{"compound": "hexagonal Pb3CuZr5", "space_group": "P63/mcm", "method": "MACE-MPA-0 (machine-learned potential)", "min. optical phonon freq. at Γ (imag. as negative) [cm⁻¹]": 25.15}
{"compound": "tetragonal AlSc2N3", "space_group": "I4/mmm", "system": "+3% uniaxial strain along [110]", "method": "SevenNet-0+D3(BJ) (machine-learned potential)", "min. optical phonon freq. at Γ (imag. as negative) [cm⁻¹]": -193.1}
{"compound": "β-SnSe", "space_group": "Cmcm", "method": "r²SCAN+rVV10", "min. optical phonon freq. at Γ (imag. as negative) [cm⁻¹]": -63.14}
{"compound": "tetragonal ordered In0.5Al0.5Sb", "space_group": "P-4m2", "system": "+2.4% uniaxial strain along [001], other dimensions held", "method": "DFT-PBE", "min. optical phonon freq. at Γ (imag. as negative) [cm⁻¹]": 55.13}